Computed values

In8P3As5 (space group Amm2) | GFN1-xTB (tight binding) | softest optical mode frequency at q = 0 (negative if unstable) 14.81 cm^-1